Compound & System & Functional & Remark & Result \\
\hline
clean (110) facet of Mo & reaction MoCp2H2 → MoH(C5H5)2* + H* (MoCp2H2 = bis(cyclopentadienyl)dihydridomolybdenum) at a full inhibitor layer of aniline (bound by aniline → C6H6N* + ½ H2; 2.6 per nm²), less one molecule per cell,, 1.54 nm² surface unit cell, gas-phase pressure of 10 Pa & transition-state theory on r2SCAN+rVV10 & not checked against measurements; with estimated vibrations & k$_{B}$ T² d ln k/dT for the reaction from the adsorbed state at 250 °C 0.29 eV; log10 of the first-order pre-exponential factor for reaction of the adsorbed species in s⁻¹ at 250 °C 13.1; log k (base 10, k in s⁻¹) for the surface reaction from the adsorbed state at 250 °C 10.3; log10 of the backward rate constant (s⁻¹) at 250 °C 6.8; log10 of the reactive sticking probability at 250 °C 0.0 \\
tetragonal (P42/nmc) HfO$_{2}$ co-doped with Y on 6.25% and Gd on 6.25% of the cation sites, with compensating vacancies on 3.12% of the O sites & zero pressure, one Hf$_{28}$Y$_{2}$Gd$_{2}$O$_{62}$ SQS & r2SCAN+rVV10 & this method missed its lab check; the tetragonal cell is distorted, and is tetragonal only on average & average clamped static dielectric constant 29.3; minimum principal value of the static relative permittivity tensor at fixed strain 25.8; intermediate principal static dielectric constant at constant strain 30.4; ε$_{max}$^S (static, largest principal value) 31.6 \\